According to transition-state theory on ωB97M(2)//PBE0-D3(BJ), the gas-phase reaction Al(iPr)3 + HF → Al(iPr)2F + C3H8 (remark: not checked against measurements; the reactants first form a complex; the barrier from the reactants' complex may be much higher) has a log10 of the rate per molecule in s⁻¹ under 100 Pa of the co-reactant (200 °C) of 4.4, a log10 of the rate per molecule in s⁻¹ under 100 Pa of the co-reactant (300 °C) of 4.0 and a log10 of the rate per molecule in s⁻¹ under 100 Pa of the co-reactant (400 °C) of 3.7. According to transition-state theory on ωB97M-V//PBE0-D3(BJ), the gas-phase reaction SnCl4 + NH3 → SnCl3(NH2) + HCl (remark: not checked against measurements; the saddle lies below the separated products; the barrier from the reactants' complex may be much higher) has a log10 of the rate per molecule in s⁻¹ under 100 Pa of the co-reactant (200 °C) of -3.8, a log10 of the rate per molecule in s⁻¹ under 100 Pa of the co-reactant (300 °C) of -2.6 and a log10 of the rate per molecule in s⁻¹ under 100 Pa of the co-reactant (400 °C) of -1.7. According to transition-state theory on ωB97M(2)//PBE0-D3(BJ), the gas-phase reaction GaMe2Cl + H2O → GaMeCl(OH) + CH4 (remark: not checked against measurements; the barrier from the reactants' complex may be much higher) has a log10 of the rate per molecule in s⁻¹ under 100 Pa of the co-reactant (200 °C) of -4.6, a log10 of the rate per molecule in s⁻¹ under 100 Pa of the co-reactant (300 °C) of -3.3 and a log10 of the rate per molecule in s⁻¹ under 100 Pa of the co-reactant (400 °C) of -2.4. According to transition-state theory on r²SCAN-D4//PBE0-D3(BJ), the gas-phase reaction AsH3 + HF → AsH2F + H2 (remark: not checked against measurements; the barrier from the reactants' complex may be much higher) has a log10 of the rate per molecule in s⁻¹ under 100 Pa of the co-reactant (200 °C) of -18.8, a log10 of the rate per molecule in s⁻¹ under 100 Pa of the co-reactant (300 °C) of -14.8 and a log10 of the rate per molecule in s⁻¹ under 100 Pa of the co-reactant (400 °C) of -11.9. At the transition-state theory on ωB97M(2)//PBE0-D3(BJ) level, the gas-phase reaction SiH3(NMe2) + H2O → SiH3(OH) + HNMe2 (remark: not checked against measurements; the barrier from the reactants' complex may be much higher) shows a log10 of the rate per molecule in s⁻¹ under 100 Pa of the co-reactant (200 °C) of -5.4, a log10 of the rate per molecule in s⁻¹ under 100 Pa of the co-reactant (300 °C) of -4.1 and a log10 of the rate per molecule in s⁻¹ under 100 Pa of the co-reactant (400 °C) of -3.2. According to transition-state theory on r²SCAN-D4//PBE0-D3(BJ), the gas-phase reaction Mo(OtBu)6 + NH3 → Mo(NH2)(OtBu)5 + tBuOH (remark: not checked against measurements; the barrier from the reactants' complex may be much higher) has a log10 of the rate per molecule in s⁻¹ under 100 Pa of the co-reactant (200 °C) of -19.1, a log10 of the rate per molecule in s⁻¹ under 100 Pa of the co-reactant (300 °C) of -15.6 and a log10 of the rate per molecule in s⁻¹ under 100 Pa of the co-reactant (400 °C) of -13.2. At the transition-state theory on r²SCAN-D4//PBE0-D3(BJ) level, the gas-phase reaction InEt3 + NH3 → InEt2(NH2) + C2H6 (remark: not checked against measurements; the barrier from the reactants' complex may be much higher) shows a log10 of the rate per molecule in s⁻¹ under 100 Pa of the co-reactant (200 °C) of -2.9, a log10 of the rate per molecule in s⁻¹ under 100 Pa of the co-reactant (300 °C) of -1.9 and a log10 of the rate per molecule in s⁻¹ under 100 Pa of the co-reactant (400 °C) of -1.3. According to transition-state theory on ωB97M(2)//PBE0-D3(BJ), the gas-phase reaction SnCl4 + H2S → SnCl3(SH) + HCl (remark: not checked against measurements; the barrier from the reactants' complex may be much higher) has a log10 of the rate per molecule in s⁻¹ under 100 Pa of the co-reactant (200 °C) of -6.2, a log10 of the rate per molecule in s⁻¹ under 100 Pa of the co-reactant (300 °C) of -4.6 and a log10 of the rate per molecule in s⁻¹ under 100 Pa of the co-reactant (400 °C) of -3.4. According to transition-state theory on CCSD(T)//PBE0-D3(BJ), the gas-phase reaction WO2I2 + H2 → WO2HI + HI (remark: not checked against measurements) has a log10 of the rate per molecule in s⁻¹ under 100 Pa of the co-reactant (200 °C) of -12.7, a log10 of the rate per molecule in s⁻¹ under 100 Pa of the co-reactant (300 °C) of -9.8 and a log10 of the rate per molecule in s⁻¹ under 100 Pa of the co-reactant (400 °C) of -7.7. According to transition-state theory on ωB97M-V//PBE0-D3(BJ), the gas-phase reaction HfMe4 + NH3 → HfMe3(NH2) + CH4 (remark: not checked against measurements; the barrier from the reactants' complex may be much higher) has a log10 of the rate per molecule in s⁻¹ under 100 Pa of the co-reactant (200 °C) of -1.1, a log10 of the rate per molecule in s⁻¹ under 100 Pa of the co-reactant (300 °C) of -0.3 and a log10 of the rate per molecule in s⁻¹ under 100 Pa of the co-reactant (400 °C) of 0.3. According to transition-state theory on PBE0-D3(BJ), the gas-phase reaction HfEt4 + NH3 → HfEt3(NH2) + C2H6 (remark: not checked against measurements; the barrier from the reactants' complex may be much higher) has a log10 of the rate per molecule in s⁻¹ under 100 Pa of the co-reactant (200 °C) of -0.6, a log10 of the rate per molecule in s⁻¹ under 100 Pa of the co-reactant (300 °C) of -0.2 and a log10 of the rate per molecule in s⁻¹ under 100 Pa of the co-reactant (400 °C) of 0.2. At the transition-state theory on ωB97M-V//PBE0-D3(BJ) level, the gas-phase reaction HfH4 + H2S → HfH3(SH) + H2 (remark: not checked against measurements; the reactants first form a complex; the barrier from the reactants' complex may be much higher) shows a log10 of the rate per molecule in s⁻¹ under 100 Pa of the co-reactant (200 °C) of 6.4, a log10 of the rate per molecule in s⁻¹ under 100 Pa of the co-reactant (300 °C) of 6.0 and a log10 of the rate per molecule in s⁻¹ under 100 Pa of the co-reactant (400 °C) of 5.8. According to transition-state theory on ωB97M(2)//PBE0-D3(BJ), the gas-phase reaction Hf(OMe)4 + NH3 → Hf(NH2)(OMe)3 + MeOH (remark: not checked against measurements; the saddle lies below the separated products; the barrier from the reactants' complex may be much higher) has a log10 of the rate per molecule in s⁻¹ under 100 Pa of the co-reactant (200 °C) of -1.4, a log10 of the rate per molecule in s⁻¹ under 100 Pa of the co-reactant (300 °C) of -0.6 and a log10 of the rate per molecule in s⁻¹ under 100 Pa of the co-reactant (400 °C) of 0.0. According to transition-state theory on ωB97M(2)//PBE0-D3(BJ), the gas-phase reaction ZnCl2 + H2S → ZnCl(SH) + HCl (remark: not checked against measurements; the barrier from the reactants' complex may be much higher) has a log10 of the rate per molecule in s⁻¹ under 100 Pa of the co-reactant (200 °C) of -0.6, a log10 of the rate per molecule in s⁻¹ under 100 Pa of the co-reactant (300 °C) of 0.2 and a log10 of the rate per molecule in s⁻¹ under 100 Pa of the co-reactant (400 °C) of 0.8. At the transition-state theory on r²SCAN-D4//PBE0-D3(BJ) level, the gas-phase reaction RuCp2 + NH3 → RuCp(NH2) + CpH (remark: not checked against measurements; the saddle lies below the separated products; the barrier from the reactants' complex may be much higher) shows a log10 of the rate per molecule in s⁻¹ under 100 Pa of the co-reactant (200 °C) of -21.7, a log10 of the rate per molecule in s⁻¹ under 100 Pa of the co-reactant (300 °C) of -16.1 and a log10 of the rate per molecule in s⁻¹ under 100 Pa of the co-reactant (400 °C) of -12.3. According to transition-state theory on PBE0-D3(BJ), the gas-phase reaction CuCp2 + H2O → CuCp(OH) + CpH (remark: not checked against measurements; the saddle lies below the separated products; the barrier from the reactants' complex may be much higher) has a log10 of the rate per molecule in s⁻¹ under 100 Pa of the co-reactant (200 °C) of -2.4, a log10 of the rate per molecule in s⁻¹ under 100 Pa of the co-reactant (300 °C) of -1.6 and a log10 of the rate per molecule in s⁻¹ under 100 Pa of the co-reactant (400 °C) of -1.0. At the transition-state theory on r²SCAN-D4//PBE0-D3(BJ) level, the gas-phase reaction TeEt2 + NH3 → TeEt(NH2) + C2H6 (remark: not checked against measurements; the barrier from the reactants' complex may be much higher) shows a log10 of the rate per molecule in s⁻¹ under 100 Pa of the co-reactant (200 °C) of -25.8, a log10 of the rate per molecule in s⁻¹ under 100 Pa of the co-reactant (300 °C) of -20.7 and a log10 of the rate per molecule in s⁻¹ under 100 Pa of the co-reactant (400 °C) of -17.2. At the transition-state theory on PBE0-D3(BJ) level, the gas-phase reaction Ru(Me-amd)2 + H2O → Ru(OH)(Me-amd) + HMe-amd (Me-amd: N,N'-dimethylacetamidinato) (remark: not checked against measurements; the saddle lies below the separated products; the barrier from the reactants' complex may be much higher) shows a log10 of the rate per molecule in s⁻¹ under 100 Pa of the co-reactant (200 °C) of -4.8, a log10 of the rate per molecule in s⁻¹ under 100 Pa of the co-reactant (300 °C) of -2.3 and a log10 of the rate per molecule in s⁻¹ under 100 Pa of the co-reactant (400 °C) of -0.5. At the transition-state theory on r²SCAN-D4//PBE0-D3(BJ) level, the gas-phase reaction TiBr4 + HF → TiFBr3 + HBr (remark: not checked against measurements; the barrier from the reactants' complex may be much higher) shows a log10 of the rate per molecule in s⁻¹ under 100 Pa of the co-reactant (200 °C) of 1.2, a log10 of the rate per molecule in s⁻¹ under 100 Pa of the co-reactant (300 °C) of 1.6 and a log10 of the rate per molecule in s⁻¹ under 100 Pa of the co-reactant (400 °C) of 2.0. According to transition-state theory on r²SCAN-D4//PBE0-D3(BJ), the gas-phase reaction MoOF4 + SiH4 → Mo(O)HF3 + SiH3F (remark: not checked against measurements) has a log10 of the rate per molecule in s⁻¹ under 100 Pa of the co-reactant (200 °C) of -6.7, a log10 of the rate per molecule in s⁻¹ under 100 Pa of the co-reactant (300 °C) of -5.0 and a log10 of the rate per molecule in s⁻¹ under 100 Pa of the co-reactant (400 °C) of -3.8. According to transition-state theory on ωB97M-V//PBE0-D3(BJ), the gas-phase reaction Ti(OMe)4 + H2S → Ti(OMe)3(SH) + MeOH (remark: not checked against measurements; the saddle lies below the separated products; the barrier from the reactants' complex may be much higher) has a log10 of the rate per molecule in s⁻¹ under 100 Pa of the co-reactant (200 °C) of -1.9, a log10 of the rate per molecule in s⁻¹ under 100 Pa of the co-reactant (300 °C) of -1.1 and a log10 of the rate per molecule in s⁻¹ under 100 Pa of the co-reactant (400 °C) of -0.6. According to transition-state theory on ωB97M-V//PBE0-D3(BJ), the gas-phase reaction CoBr2 + H2 → CoHBr + HBr (remark: not checked against measurements; the saddle lies below the separated products; oxidative addition wasn't searched) has a log10 of the rate per molecule in s⁻¹ under 100 Pa of the co-reactant (200 °C) of -9.4, a log10 of the rate per molecule in s⁻¹ under 100 Pa of the co-reactant (300 °C) of -6.7 and a log10 of the rate per molecule in s⁻¹ under 100 Pa of the co-reactant (400 °C) of -4.8. At the transition-state theory on ωB97M(2)//PBE0-D3(BJ) level, the gas-phase reaction Ru(EtCp)(dmpd) + HF → Ru(EtCp)F + Hdmpd (dmpd: 2,4-dimethylpentadienyl) (remark: not checked against measurements; the saddle lies below the separated products; the barrier from the reactants' complex may be much higher) shows a log10 of the rate per molecule in s⁻¹ under 100 Pa of the co-reactant (200 °C) of -10.1, a log10 of the rate per molecule in s⁻¹ under 100 Pa of the co-reactant (300 °C) of -6.5 and a log10 of the rate per molecule in s⁻¹ under 100 Pa of the co-reactant (400 °C) of -4.1. At the transition-state theory on ωB97M(2)//PBE0-D3(BJ) level, the gas-phase reaction PtMe2(cod) + H2O → PtMe(OH)(cod) + CH4 (cod: 1,5-cyclooctadiene) (remark: not checked against measurements; the barrier from the reactants' complex may be much higher) shows a log10 of the rate per molecule in s⁻¹ under 100 Pa of the co-reactant (200 °C) of -12.4, a log10 of the rate per molecule in s⁻¹ under 100 Pa of the co-reactant (300 °C) of -9.8 and a log10 of the rate per molecule in s⁻¹ under 100 Pa of the co-reactant (400 °C) of -8.0. At the transition-state theory on r²SCAN-D4//PBE0-D3(BJ) level, the gas-phase reaction SbF3 + NH3 → SbF2(NH2) + HF (remark: not checked against measurements; the saddle lies below the separated products; the barrier from the reactants' complex may be much higher) shows a log10 of the rate per molecule in s⁻¹ under 100 Pa of the co-reactant (200 °C) of 0.1, a log10 of the rate per molecule in s⁻¹ under 100 Pa of the co-reactant (300 °C) of 0.6 and a log10 of the rate per molecule in s⁻¹ under 100 Pa of the co-reactant (400 °C) of 1.0. According to transition-state theory on ωB97M-V//PBE0-D3(BJ), the gas-phase reaction WF6 + H2 → WHF5 + HF (remark: not checked against measurements) has a log10 of the rate per molecule in s⁻¹ under 100 Pa of the co-reactant (200 °C) of -15.9, a log10 of the rate per molecule in s⁻¹ under 100 Pa of the co-reactant (300 °C) of -12.3 and a log10 of the rate per molecule in s⁻¹ under 100 Pa of the co-reactant (400 °C) of -9.8. At the transition-state theory on ωB97M-V//PBE0-D3(BJ) level, the gas-phase reaction AlH3 + H2O → AlH2(OH) + H2 (remark: not checked against measurements; the reactants first form a complex; the barrier from the reactants' complex may be much higher) shows a log10 of the rate per molecule in s⁻¹ under 100 Pa of the co-reactant (200 °C) of 5.7, a log10 of the rate per molecule in s⁻¹ under 100 Pa of the co-reactant (300 °C) of 5.3 and a log10 of the rate per molecule in s⁻¹ under 100 Pa of the co-reactant (400 °C) of 5.1. At the transition-state theory on r²SCAN-D4//PBE0-D3(BJ) level, the gas-phase reaction Ir(hfac)(C2H4)2 + H2 → IrH(C2H4)2 + Hhfac (hfac: hexafluoroacetylacetonato) (remark: not checked against measurements; the saddle lies below the separated products; oxidative addition wasn't searched) shows a log10 of the rate per molecule in s⁻¹ under 100 Pa of the co-reactant (200 °C) of -5.7, a log10 of the rate per molecule in s⁻¹ under 100 Pa of the co-reactant (300 °C) of -3.9 and a log10 of the rate per molecule in s⁻¹ under 100 Pa of the co-reactant (400 °C) of -2.7. At the transition-state theory on CCSD(T)//PBE0-D3(BJ) level, the gas-phase reaction SiH4 + HF → SiH3F + H2 (remark: not checked against measurements; the barrier from the reactants' complex may be much higher) shows a log10 of the rate per molecule in s⁻¹ under 100 Pa of the co-reactant (200 °C) of -11.5, a log10 of the rate per molecule in s⁻¹ under 100 Pa of the co-reactant (300 °C) of -8.7 and a log10 of the rate per molecule in s⁻¹ under 100 Pa of the co-reactant (400 °C) of -6.8. At the transition-state theory on ωB97M(2)//PBE0-D3(BJ) level, the gas-phase reaction Ga(OtBu)3 + H2S → Ga(OtBu)2(SH) + tBuOH (remark: not checked against measurements; the reactants first form a complex; the barrier from the reactants' complex may be much higher) shows a log10 of the rate per molecule in s⁻¹ under 100 Pa of the co-reactant (200 °C) of 3.8, a log10 of the rate per molecule in s⁻¹ under 100 Pa of the co-reactant (300 °C) of 3.5 and a log10 of the rate per molecule in s⁻¹ under 100 Pa of the co-reactant (400 °C) of 3.3. According to transition-state theory on CCSD(T)//PBE0-D3(BJ), the gas-phase reaction BF3 + NH3 → BF2(NH2) + HF (remark: not checked against measurements; the barrier from the reactants' complex may be much higher) has a log10 of the rate per molecule in s⁻¹ under 100 Pa of the co-reactant (200 °C) of -5.2, a log10 of the rate per molecule in s⁻¹ under 100 Pa of the co-reactant (300 °C) of -3.8 and a log10 of the rate per molecule in s⁻¹ under 100 Pa of the co-reactant (400 °C) of -2.8. According to transition-state theory on PBE0-D3(BJ), the gas-phase reaction Zr(OEt)4 + HF → ZrF(OEt)3 + EtOH (remark: not checked against measurements; the reactants first form a complex; the barrier from the reactants' complex may be much higher; at the collision or kT/h limit) has a log10 of the rate per molecule in s⁻¹ under 100 Pa of the co-reactant (200 °C) of 6.9.